Calculations on the band of the Si-O stretch of OH bonded to Si (the lower in wavenumber of 2 such; one mode per cell) at the reacting site before the step O-H* + O-Ru(EtCp)* → (O)2Ru* + EtCpH (earlier: Ru(EtCp)(dmpd) binds at O-H and loses dmpd as Hdmpd; dmpd = 2,4-dimethylpentadienyl) on amorphous SiO2 with 4.1 OH per nm² (1.5 nm² cell) with rev-vdW-DF2 (remark: not checked against measurements; one small patch, and a learned potential made the glass) yield an infrared intensity (per cell, field normal to the surface) of 17 km/mol.

Calculations on the band of the Ge-H stretch of GeH bonded to Ge and two Si (one mode per cell) at the reacting site after the step GeH4(g) → GeH3* + H* (at two bonded surface atoms (bare Ge and bare Ge)) on otherwise H-terminated Si(110) (1.3 nm² cell) with PBEsol (remark: not checked against measurements; the product may have lower forms; rough, from few k-points) yield an infrared intensity (per cell, summed over both in-plane directions) of 120 km/mol.

Calculations on the band of the bend of OH bonded to Ga and In (the highest in wavenumber of 3 such; one mode per cell) at the reacting site after the step O-H* + O-SiH2(NEt2)* → (O)2SiH2* + HNEt2 (earlier: SiH2(NEt2)2 binds at O-H and loses NEt2 as HNEt2) on amorphous InGaZnO4 surface with 6.9 OH groups per nm² (1.2 nm² cell) with PBEsol (remark: not checked against measurements; one small patch, and a learned potential made the glass; the product may have lower forms; rough, from few k-points) yield an infrared intensity (per cell, summed over both in-plane directions) of 120 km/mol.

With PBEsol, we obtain for the band of the C-C stretch of CH3 bonded to C (mixed with the N-C stretch of CH3 bonded to N; the higher in wavenumber of 2 such; 2 modes per cell) at the reacting site before the step N-Hf(NH2)(NEtMe)2* + NH3 → N-Hf(NH2)2(NEtMe)* + HNEtMe (earlier: Hf(NEtMe)4 binds at N-H and loses NEtMe as HNEtMe, then NH3 replaces the grafted group's NEtMe with NH2, releasing HNEtMe) on β-Si3N4(0001) with 6.0 NH2/nm² and 6.0 NH/nm² (1.5 nm² cell) (remark: not checked against measurements; rough, from few k-points) an infrared intensity (per cell, summed over both in-plane directions) of 37 km/mol.